Calculations on Hf3V4N7 (C2/m) with MACE-MPA-0 (machine-learned potential) yield a volume of 10.3 Å³/atom. With PBEsol+DMFT, we obtain for MnHg3Se4 (P-43m) a largest lasting moment of a d shell in the paramagnet of 4.489 μB and a largest instantaneous moment of a d shell of 4.534 μB. Calculations on HfPd4Al3 (R-3m) with DFT-r2SCAN yield a volume of 15.3 Å³/atom. With DFT-r2SCAN, we obtain for Sc3Ti2N4 (R-3m) a density of states within about 0.2 eV of the Fermi level of 0.382 states/eV per atom.